Computed values

* Al3In intermetallic (space group Pm-3m, cubic): SevenNet-0 (machine-learned potential) energy of mixing from Al and In in the Fm-3m structure 162.1 meV/atom
* AlIn3 intermetallic (space group Pm-3m, cubic): MACE-MPA-0 (machine-learned potential) (remark: doubtful: the cell and its end members may not have kept one structure) energy of mixing from Al and In in the Fm-3m structure 117.3 meV/atom